Calculated properties

r²SCAN run on (100)-oriented Fe5Ga2Si surface in I4/mmm, #139, outermost layer Fe5Ga2Si, subsurface Fe5Ga2Si finished: surface energy = 1.73 J/m²
r²SCAN run on LaNi2Si2 in I4/mmm, (101) surface, ending in Si over Ni finished: surface energy = 1.44 J/m²
r²SCAN run on (10-11)-oriented MnN3Sr3 surface in P6_3/m, #176, outermost layer Sr, subsurface SrN finished: surface energy = 0.81 J/m²
r²SCAN run on (11-20)-oriented rhombohedral BaO3Ti surface, outermost layer a half layer of O, subsurface BaTiO finished: surface energy = 1.26 J/m²
r²SCAN run on monoclinic LaTaO4 in P21/c, (100) surface, ending in O over LaO finished: surface energy = 0.86 J/m²
r²SCAN run on SrCaO2 in R-3m, (10-14) surface, ending in SrCaO2 over SrCaO2 finished: surface energy = 0.67 J/m²
r2SCAN+U run on (001)-oriented BaO8V3 surface in P2_1/m, #11, outermost layer O, subsurface Ba finished: surface energy = 0.48 J/m²
r²SCAN run on (100)-oriented C4Nb5Ti surface in C2/m, #12, outermost layer Nb2C, subsurface TiNbC2 finished: surface energy = 2.19 J/m²
r²SCAN run on (100)-oriented CoPtTiZn surface in F-43m, #216, outermost layer a half layer of CoPt, subsurface TiZn finished: surface energy = 2.51 J/m²
r²SCAN run on (110)-oriented BHf3N3Zr surface in Pm-3m, #221, outermost layer a half layer of Hf2N2, subsurface HfZrBN finished: surface energy = 2.50 J/m²
r²SCAN run on (10-10)-oriented MnNiP surface in P-62m, #189, outermost layer Mn, subsurface P finished: surface energy = 1.50 J/m²
r²SCAN run on (001)-oriented IrO5Sr2 surface in Pnma, #62, outermost layer SrO, subsurface 2 O finished: surface energy = 0.67 J/m²
r²SCAN run on (01-18)-oriented B2Ba2MgO6 surface in R-3m, #166, outermost layer 2 O, subsurface B finished: surface energy = 0.65 J/m²
r²SCAN run on Ag2BeSnS4 in I-4, (100) surface, ending in S over S finished: surface energy = 0.59 J/m²
r²SCAN run on (110)-oriented Pd4Sb surface in I4/m, #87, outermost layer a half layer of Sb, subsurface Pd finished: surface energy = 1.30 J/m²
r²SCAN run on (001)-oriented α-Bi2Pd surface in C2/m, #12, outermost layer Bi, subsurface Bi and Pd finished: surface energy = 0.41 J/m²